With RPBE//r2SCAN+rVV10, we obtain for the reaction O-H* + ZrCl4 → O-ZrCl3* + HCl (first ligand exchange) on dimerized silicon (100)-(2×1) whose dimers each carry one hydrogen atom and one OH group, the latter always on the same side of the row (1.18 nm² cell) (remark: not checked against measurements) an adsorption energy before reaction (negative if bound) of 0.20 eV, a reaction energy (from the separated reactants to the separated products) of 0.15 eV, a reaction energy (from the separated reactants to the adsorbed products, before desorption) of 0.51 eV and a desorption energy of the gaseous product of -0.36 eV.

With r2SCAN+rVV10, we obtain for the reaction GeH4(g) → GeH3* + H* (dissociative adsorption) at the two atoms of one dimer (bare Ge and bare Ge) on clean Ge(001)-(2×1) surface (2.56 nm² cell) (remark: not checked against measurements) an adsorption energy before reaction (negative if bound) of -0.40 eV and a reaction energy (from the separated reactants to the product) of -1.64 eV.

With ωB97M-V//r2SCAN+rVV10, we obtain for the ligand transfer O* + NbCl5 → O-NbCl4* + Cl*, which hands Cl to a top Si atom (originally bonded to 4 O) on amorphous SiO$_{2}$ containing 1.4 free OH per nm² (1.45 nm² cell) (remark: not checked against measurements; one patch of a glass that a learned potential made; the site is in a strained three-membered ring; the surface is metastable, as it has a lower form) an adsorption energy before reaction (negative if bound) of -1.03 eV and a reaction energy (from the separated reactants to the product) of -1.83 eV.

With ωB97M-V//r2SCAN+rVV10, we obtain for the reaction N-SiH(NMe2)2* + H → N-SiH(NMe2)(NMeCH2)* + H2 (hydrogen abstraction by a radical; following N-H* + SiH(NMe2)3 → N-SiH(NMe2)2* + HNMe2; the grafted Si is bonded to one NH of the surface) on β-Si3N4(0001) with 6.0 NH2 and 6.0 NH per nm² (1.50 nm² cell) (remark: not checked against measurements) an adsorption energy before reaction (negative if bound) of 0.17 eV, a reaction energy (from the separated reactants to the separated products) of -0.47 eV, a reaction energy (from the separated reactants to the adsorbed products, before desorption) of -0.51 eV and a desorption energy of the gaseous product of 0.04 eV.

With HSE06-D3(BJ)//r2SCAN+rVV10, we obtain for the reaction PH3(g) → PH2* + H* (dissociative adsorption) at neighbouring atoms of two dimers in one row (bare Ge and bare Ge) on clean Si(001)-(2×1) surface (2.36 nm² cell) (remark: not checked against measurements; the adsorbed state is at another site) an adsorption energy before reaction (negative if bound) of -1.41 eV.

With r2SCAN+rVV10, we obtain for the reaction SiH4(g) → SiH3* + H* (dissociative adsorption; SiH3 goes to the C atom and H to the Si atom) at an atom of a step's edge and a top atom bonded to it (bare Si and bare C) on otherwise H-covered 4H-SiC(000-1) with bilayer steps (2.62 nm² cell) (remark: not checked against measurements) an adsorption energy before reaction (negative if bound) of -0.36 eV and a reaction energy (from the separated reactants to the product) of -3.11 eV.